Calculated properties

Cu3SbTe4 (I-42m), +3% (001) biaxial strain by HSE06 -> mean density of states in a window of roughly ±0.2 eV centred on EF 0.123 states/eV per atom